Relaxed structures from a DFT study of these cases:
- bis(cyclopentadienyl)dimethylhafnium adsorbed on a full inhibitor layer of bis(dimethylamino)dimethylsilane (bound by SiMe2(NMe2)2 → SiC6H17N2* + ½ H2; 1.9 per nm²) on bare Ru(0001)
- the reaction HfCp2Me2 → C12H15Hf* + H* (by C-H scission; HfCp2Me2 = bis(cyclopentadienyl)dimethylhafnium) at a full inhibitor layer of bis(dimethylamino)dimethylsilane (bound by SiMe2(NMe2)2 → SiC6H17N2* + ½ H2; 1.9 per nm²) on bare Ru(0001)
- the reaction [C6H17N2Si]* + HfCp2Me2 → Me* + [C6H17N2Si]Hf(C5H5)2Me* (HfCp2Me2 = bis(cyclopentadienyl)dimethylhafnium) at a full inhibitor layer of bis(dimethylamino)dimethylsilane (bound by SiMe2(NMe2)2 → SiC6H17N2* + ½ H2; 1.9 per nm²) on bare Ru(0001)
- bis(cyclopentadienyl)dimethylhafnium adsorbed on a full inhibitor layer of bis(dimethylamino)dimethylsilane (bound by SiMe2(NMe2)2 → SiC6H17N2* + ½ H2; 1.9 per nm²), less one molecule per cell, on bare Ru(0001)
- the reaction HfCp2Me2 → C12H15Hf* + H* (by C-H scission; HfCp2Me2 = bis(cyclopentadienyl)dimethylhafnium) at a full inhibitor layer of bis(dimethylamino)dimethylsilane (bound by SiMe2(NMe2)2 → SiC6H17N2* + ½ H2; 1.9 per nm²), less one molecule per cell, on bare Ru(0001)
- the reaction HfCp2Me2 → Hf(C5H5)Me2* + C5H5* (HfCp2Me2 = bis(cyclopentadienyl)dimethylhafnium) at a full inhibitor layer of bis(dimethylamino)dimethylsilane (bound by SiMe2(NMe2)2 → SiC6H17N2* + ½ H2; 1.9 per nm²), less one molecule per cell, on bare Ru(0001)
- the reaction [C6H17N2Si]* + HfCp2Me2 → Me* + [C6H17N2Si]Hf(C5H5)2Me* (HfCp2Me2 = bis(cyclopentadienyl)dimethylhafnium) at a full inhibitor layer of bis(dimethylamino)dimethylsilane (bound by SiMe2(NMe2)2 → SiC6H17N2* + ½ H2; 1.9 per nm²), less one molecule per cell, on bare Ru(0001)

They can include metastable forms and reference structures, such as a clean host or a free molecule. Learned potentials proposed many of the starting structures, and made any amorphous part.

A slab (C24H50HfN4Ru100Si2), relaxed in r2SCAN+rVV10 with the first 50 atoms held:
181
Lattice="13.485 0 0 -6.7425 11.6784 0 0 0 27.5" pbc="T T F"
Ru 0 1.557 6
Ru 2.697 1.557 6
Ru 5.394 1.557 6
Ru 8.091 1.557 6
Ru 10.788 1.557 6
Ru -1.349 3.893 6
Ru 1.348 3.893 6
Ru 4.045 3.893 6
Ru 6.742 3.893 6
Ru 9.439 3.893 6
Ru -2.697 6.229 6
Ru 0 6.229 6
Ru 2.697 6.229 6
Ru 5.394 6.229 6
Ru 8.091 6.229 6
Ru -4.046 8.564 6
Ru -1.349 8.564 6
Ru 1.348 8.564 6
Ru 4.045 8.564 6
Ru 6.742 8.564 6
Ru -5.394 10.9 6
Ru -2.697 10.9 6
Ru 0 10.9 6
Ru 2.697 10.9 6
Ru 5.394 10.9 6
Ru 1.348 0.779 8.126
Ru 4.045 0.779 8.126
Ru 6.742 0.779 8.126
Ru 9.439 0.779 8.126
Ru 12.136 0.779 8.126
Ru 0 3.114 8.126
Ru 2.697 3.114 8.126
Ru 5.394 3.114 8.126
Ru 8.091 3.114 8.126
Ru 10.788 3.114 8.126
Ru -1.349 5.45 8.126
Ru 1.348 5.45 8.126
Ru 4.045 5.45 8.126
Ru 6.742 5.45 8.126
Ru 9.439 5.45 8.126
Ru -2.697 7.786 8.126
Ru 0 7.786 8.126
Ru 2.697 7.786 8.126
Ru 5.394 7.786 8.126
Ru 8.091 7.786 8.126
Ru -4.046 10.121 8.126
Ru -1.349 10.121 8.126
Ru 1.348 10.121 8.126
Ru 4.045 10.121 8.126
Ru 6.742 10.121 8.126
Ru -0.003 1.556 10.243
Ru 2.694 1.556 10.243
Ru 8.09 1.561 10.243
Ru 10.794 1.561 10.243
Ru -1.352 3.888 10.25
Ru 1.348 3.895 10.244
Ru 2.701 6.228 10.248
Ru -1.344 8.565 10.24
Ru 4.039 8.567 10.246
Ru 6.744 8.572 10.244
Ru -5.395 10.897 10.221
Ru 5.394 10.9 10.246
Ru 5.396 1.561 10.253
Ru 4.058 3.897 10.256
Ru 6.741 3.897 10.285
Ru 9.456 3.882 10.256
Ru -2.696 6.229 10.251
Ru -0.005 6.233 10.264
Ru 5.394 6.218 10.254
Ru 8.085 6.222 10.266
Ru -4.042 8.567 10.255
Ru 1.347 8.565 10.254
Ru -2.697 10.898 10.258
Ru -0.001 10.899 10.256
Ru 2.696 10.898 10.255
Ru 6.745 0.745 12.296
Ru 1.349 0.773 12.338
Ru 4.071 0.759 12.278
Ru 9.426 0.757 12.289
Ru 12.117 0.781 12.281
Ru 0.018 3.121 12.294
Ru 2.658 3.092 12.268
Ru 8.107 3.108 12.286
Ru -1.337 5.471 12.297
Ru 1.321 5.469 12.294
Ru 3.982 5.461 12.34
Ru 9.445 5.476 12.291
Ru -2.686 7.786 12.304
Ru -0.008 7.785 12.311
Ru 2.668 7.811 12.294
Ru 5.379 7.827 12.278
Ru 8.133 7.783 12.274
Ru -4.045 10.119 12.344
Ru -1.342 10.113 12.304
Ru 1.35 10.13 12.309
Ru 4.045 10.118 12.293
Ru 6.743 10.139 12.34
Ru 5.39 3.084 12.385
Ru 10.807 3.103 12.398
Ru 6.736 5.488 12.385
C -5.376 10.892 14.014
H 1.385 0.269 14.393
H 5.251 7.531 14.397
H -4.478 10.383 14.442
H 9.273 3.034 14.503
C 10.328 3.388 14.505
C 3.606 5.476 14.484
H 7.211 10.406 14.462
H -0.099 3.248 14.615
H 10.261 4.489 14.577
N 6.524 5.812 14.645
H 7 7.868 14.645
H 4.122 1.287 14.75
H 3.169 2.781 14.684
N 5.288 3.044 14.666
H 2.719 4.88 14.735
H 10.972 0.486 14.772
H 6.399 1.273 14.921
H 8.572 6.193 14.911
H 3.414 6.489 14.854
C 6.167 7.218 14.933
H 9.236 0.288 14.973
H 7.366 2.743 14.955
H -0.502 1.603 15.123
C 4.073 2.327 15.105
Si 5.143 4.776 15.161
C 6.418 2.313 15.271
H 8.088 4.539 15.287
C 7.787 5.577 15.366
C 10.197 0.292 15.52
C -0.111 2.554 15.476
H -1.245 4.988 15.566
H 0.939 2.421 15.777
H 3.605 10.951 15.902
H 5.965 7.373 16.004
H 4.003 2.315 16.204
Si 10.731 2.882 16.23
H 5.849 11.604 16.267
H 6.349 2.322 16.368
H 0.291 4.879 16.395
H 7.69 5.85 16.424
C -0.763 4.62 16.479
N 10.227 1.273 16.591
N -0.932 3.131 16.586
H -4.984 11.652 16.675
H 2.212 4.07 16.996
C 5.284 4.758 17.047
H 9.985 5.062 17.147
H 8.2 1.015 17.169
C 6.341 11.606 17.224
H -1.194 5.115 17.345
H 6.258 4.422 17.412
H 5.116 5.763 17.444
C -5.743 11.629 17.443
H 8.812 3.794 17.453
C 9.881 4.02 17.452
H 4.53 4.117 17.504
C 9.216 0.977 17.59
C 1.987 3.743 18.002
H 2.611 11.638 17.978
H 3.256 1.928 18.221
H 9.263 1.67 18.429
Hf 0.14 2.092 18.384
H 10.239 3.924 18.477
C 5.703 11.541 18.477
C 2.546 2.619 18.648
H 4.639 11.537 18.642
H 0.533 5.268 18.729
C -5.526 11.543 18.837
C 1.111 4.378 18.915
H -4.563 11.518 19.323
H 11.048 2.053 19.537
C 6.702 11.514 19.479
C 11.98 2.531 19.848
C 2.017 2.564 19.963
H -1.688 3.605 19.95
C 1.138 3.653 20.124
H 6.531 11.475 20.544
H 2.248 1.822 20.711
H 12.203 2.154 20.852
H 0.569 3.88 21.01

A slab (C24H50HfN4Ru100Si2), relaxed in r2SCAN+rVV10 with the first 50 atoms held:
181
Lattice="13.485 0 0 -6.7425 11.6784 0 0 0 27.5" pbc="T T F"
Ru 0 1.557 6
Ru 2.697 1.557 6
Ru 5.394 1.557 6
Ru 8.091 1.557 6
Ru 10.788 1.557 6
Ru -1.349 3.893 6
Ru 1.348 3.893 6
Ru 4.045 3.893 6
Ru 6.742 3.893 6
Ru 9.439 3.893 6
Ru -2.697 6.229 6
Ru 0 6.229 6
Ru 2.697 6.229 6
Ru 5.394 6.229 6
Ru 8.091 6.229 6
Ru -4.046 8.564 6
Ru -1.349 8.564 6
Ru 1.348 8.564 6
Ru 4.045 8.564 6
Ru 6.742 8.564 6
Ru -5.394 10.9 6
Ru -2.697 10.9 6
Ru 0 10.9 6
Ru 2.697 10.9 6
Ru 5.394 10.9 6
Ru 1.348 0.779 8.126
Ru 4.045 0.779 8.126
Ru 6.742 0.779 8.126
Ru 9.439 0.779 8.126
Ru 12.136 0.779 8.126
Ru 0 3.114 8.126
Ru 2.697 3.114 8.126
Ru 5.394 3.114 8.126
Ru 8.091 3.114 8.126
Ru 10.788 3.114 8.126
Ru -1.349 5.45 8.126
Ru 1.348 5.45 8.126
Ru 4.045 5.45 8.126
Ru 6.742 5.45 8.126
Ru 9.439 5.45 8.126
Ru -2.697 7.786 8.126
Ru 0 7.786 8.126
Ru 2.697 7.786 8.126
Ru 5.394 7.786 8.126
Ru 8.091 7.786 8.126
Ru -4.046 10.121 8.126
Ru -1.349 10.121 8.126
Ru 1.348 10.121 8.126
Ru 4.045 10.121 8.126
Ru 6.742 10.121 8.126
Ru 0.003 1.549 10.245
Ru 2.693 1.547 10.248
Ru 10.788 1.575 10.232
Ru -1.362 3.889 10.243
Ru 1.347 3.897 10.238
Ru 4.06 3.895 10.25
Ru -2.706 6.227 10.248
Ru 2.701 6.225 10.245
Ru -4.036 8.563 10.249
Ru -1.351 8.567 10.241
Ru -5.393 10.901 10.237
Ru -2.684 10.902 10.238
Ru 5.397 1.559 10.254
Ru 8.091 1.559 10.252
Ru 6.734 3.899 10.277
Ru 9.443 3.893 10.253
Ru -0.005 6.224 10.26
Ru 5.396 6.224 10.255
Ru 8.086 6.218 10.271
Ru 1.349 8.564 10.254
Ru 4.044 8.571 10.254
Ru 6.742 8.561 10.252
Ru 0 10.892 10.252
Ru 2.697 10.901 10.262
Ru 5.393 10.9 10.252
Ru 4.036 0.748 12.281
Ru 6.749 0.729 12.284
Ru 1.351 0.808 12.292
Ru 9.432 0.782 12.325
Ru 12.14 0.785 12.307
Ru 0.039 3.118 12.286
Ru 2.669 3.075 12.265
Ru 8.105 3.127 12.285
Ru 3.982 5.433 12.331
Ru 9.461 5.44 12.303
Ru -1.364 5.454 12.301
Ru 1.314 5.476 12.287
Ru -2.653 7.757 12.297
Ru -0.004 7.779 12.304
Ru 2.675 7.808 12.294
Ru 5.352 7.809 12.297
Ru 8.14 7.816 12.304
Ru -4.051 10.128 12.318
Ru -1.335 10.108 12.302
Ru 1.345 10.108 12.311
Ru 4.035 10.086 12.297
Ru 6.774 10.1 12.322
Ru 5.392 3.064 12.371
Ru 10.794 3.074 12.412
Ru 6.73 5.469 12.395
C -5.265 9.41 14.028
H 11.719 0.879 14.132
C 10.902 1.704 14.13
H 9.955 1.067 14.274
H -0.156 3.854 14.408
H -4.397 10.01 14.405
C 3.55 5.217 14.454
H 5.039 7.3 14.474
H 8.369 8.398 14.451
H 7.31 9.854 14.48
N 5.378 2.89 14.631
H 2.723 4.518 14.648
H 4.369 1.035 14.691
H 7.493 2.769 14.703
N 6.446 5.7 14.691
H 6.654 1.222 14.798
H 10.681 4.354 14.775
H 3.302 2.435 14.856
H 3.251 6.184 14.87
H 6.704 7.788 14.876
C 4.279 2.037 15.138
C 6.617 2.271 15.125
Si 5.111 4.586 15.148
H 8.193 4.585 15.053
H 8.416 6.315 15.085
C 5.937 7.047 15.06
H 13.185 0.174 15.248
H -1.573 5.517 15.189
H 0.285 2.448 15.447
C 7.734 5.514 15.383
H 0.515 6.472 15.389
C -0.075 3.477 15.451
C -2.193 4.726 15.609
H 5.398 10.547 15.813
H 0.747 4.109 15.868
Si 11.104 2.101 15.956
H 5.661 7.104 16.123
C 5.944 11.447 16.132
H 4.349 1.924 16.23
H 6.661 2.294 16.223
N -1.348 3.624 16.188
H 8.957 3.27 16.28
H -2.842 5.132 16.385
H 7.62 5.523 16.476
C 0.462 6.557 16.471
N 11.803 0.743 16.756
H 8.881 1.594 16.816
C 9.502 2.492 16.807
H -1.645 7.163 16.819
H 6.724 11.133 16.84
C 5.158 4.522 17.045
H 2.535 6.05 17.099
H 2.417 2.774 17.202
C -0.672 6.926 17.221
H 4.336 3.906 17.415
C 1.531 6.341 17.374
H 6.08 4.105 17.457
H 5.031 5.517 17.478
H 0.151 1.429 17.714
H 9.639 2.83 17.835
Hf -0.085 4.541 17.928
H 3.977 11.015 17.906
C 11.311 0.254 18.032
C 1.787 2.903 18.069
C 0.6 2.175 18.346
H 10.687 0.994 18.53
H -2.738 5.324 18.639
C -0.305 6.969 18.588
H 12.148 0.013 18.702
C 1.058 6.624 18.683
C 1.999 3.806 19.128
C -2.017 4.638 19.096
H 10.996 3.654 19.163
H 2.822 4.498 19.209
H -0.956 7.224 19.409
C 0.077 2.643 19.566
H 1.634 6.577 19.593
H -0.825 2.3 20.045
C 0.927 3.671 20.042
H -1.865 4.979 20.126
H 0.788 4.24 20.949

A slab (C12H34N4Ru100Si2), relaxed in r2SCAN+rVV10 with the first 50 atoms held:
152
Lattice="13.485 0 0 -6.7425 11.6784 0 0 0 25" pbc="T T F"
Ru 0 1.557 6
Ru 2.697 1.557 6
Ru 5.394 1.557 6
Ru 8.091 1.557 6
Ru 10.788 1.557 6
Ru -1.349 3.893 6
Ru 1.348 3.893 6
Ru 4.045 3.893 6
Ru 6.742 3.893 6
Ru 9.439 3.893 6
Ru -2.697 6.229 6
Ru 0 6.229 6
Ru 2.697 6.229 6
Ru 5.394 6.229 6
Ru 8.091 6.229 6
Ru -4.046 8.564 6
Ru -1.349 8.564 6
Ru 1.348 8.564 6
Ru 4.045 8.564 6
Ru 6.742 8.564 6
Ru -5.394 10.9 6
Ru -2.697 10.9 6
Ru 0 10.9 6
Ru 2.697 10.9 6
Ru 5.394 10.9 6
Ru 1.348 0.779 8.126
Ru 4.045 0.779 8.126
Ru 6.742 0.779 8.126
Ru 9.439 0.779 8.126
Ru 12.136 0.779 8.126
Ru 0 3.114 8.126
Ru 2.697 3.114 8.126
Ru 5.394 3.114 8.126
Ru 8.091 3.114 8.126
Ru 10.788 3.114 8.126
Ru -1.349 5.45 8.126
Ru 1.348 5.45 8.126
Ru 4.045 5.45 8.126
Ru 6.742 5.45 8.126
Ru 9.439 5.45 8.126
Ru -2.697 7.786 8.126
Ru 0 7.786 8.126
Ru 2.697 7.786 8.126
Ru 5.394 7.786 8.126
Ru 8.091 7.786 8.126
Ru -4.046 10.121 8.126
Ru -1.349 10.121 8.126
Ru 1.348 10.121 8.126
Ru 4.045 10.121 8.126
Ru 6.742 10.121 8.126
Ru 2.694 1.551 10.247
Ru 10.787 1.575 10.228
Ru 1.349 3.896 10.245
Ru 4.058 3.892 10.249
Ru 9.444 3.89 10.249
Ru 5.397 6.223 10.249
Ru -1.349 8.564 10.243
Ru 6.746 8.569 10.247
Ru -5.392 10.897 10.239
Ru 5.398 10.899 10.242
Ru 0.005 1.558 10.257
Ru 5.396 1.558 10.257
Ru 8.088 1.559 10.256
Ru -1.357 3.888 10.254
Ru 6.735 3.899 10.27
Ru -2.699 6.227 10.259
Ru -0.006 6.227 10.263
Ru 2.702 6.225 10.253
Ru 8.089 6.223 10.261
Ru -4.043 8.563 10.256
Ru 1.344 8.567 10.26
Ru 4.042 8.569 10.251
Ru -2.697 10.898 10.257
Ru -0.003 10.897 10.252
Ru 2.694 10.905 10.256
Ru 4.035 0.745 12.289
Ru 6.745 0.738 12.292
Ru 1.362 0.762 12.295
Ru 9.43 0.785 12.337
Ru 12.138 0.771 12.303
Ru 0.05 3.115 12.304
Ru 2.671 3.082 12.269
Ru 8.101 3.122 12.284
Ru -1.367 5.447 12.325
Ru 9.455 5.443 12.295
Ru 1.333 5.477 12.289
Ru 4 5.457 12.326
Ru -2.695 7.794 12.302
Ru 0 7.789 12.301
Ru 2.668 7.809 12.296
Ru 5.384 7.83 12.28
Ru 8.126 7.811 12.282
Ru -4.051 10.119 12.309
Ru -1.349 10.111 12.306
Ru 1.345 10.116 12.308
Ru 4.044 10.084 12.291
Ru 6.756 10.119 12.294
Ru 5.392 3.081 12.375
Ru 10.793 3.08 12.407
Ru 6.75 5.483 12.38
C 10.893 1.625 14.029
H 11.668 0.746 14.087
H 9.918 1.046 14.25
H 0.389 3.704 14.507
H -1.733 5.174 14.484
C 3.677 5.456 14.456
H 5.397 7.484 14.54
N 5.345 3.003 14.63
N 6.622 5.723 14.634
H 4.181 1.239 14.746
H 7.441 2.683 14.745
H 2.802 4.864 14.75
H 7.151 7.773 14.696
H 3.228 2.732 14.784
H 3.504 6.467 14.842
H 6.455 1.227 14.851
H 8.282 4.444 14.911
H -0.048 0.407 14.976
H 8.645 6.158 14.976
C 6.325 7.127 15.013
C 4.155 2.269 15.13
Si 5.201 4.728 15.146
C 6.516 2.279 15.16
C 7.913 5.4 15.274
C 0.18 3.587 15.606
C -1.772 4.95 15.588
Si 11.299 2.209 15.8
H 0.604 2.635 15.925
N -1.226 3.66 15.895
H -2.822 5.02 15.873
C 13.253 0.165 16.026
H 0.721 4.408 16.094
H -1.207 5.749 16.08
H 6.206 7.232 16.1
H 6.315 10.764 16.081
H 4.155 2.224 16.227
H 9.057 3.18 16.177
H 6.551 2.318 16.257
H 7.832 5.392 16.369
H 0.704 0.358 16.573
N 12.153 0.93 16.581
C 9.719 2.522 16.734
H 9.188 1.581 16.897
C 5.237 4.703 17.03
H 4.338 4.21 17.407
H 5.217 5.722 17.424
H 6.101 4.198 17.468
H 9.908 2.989 17.702
C 12.058 0.736 18.016
H 5.199 11.348 18.25
H 11.202 1.263 18.433
H -0.524 1.09 18.536
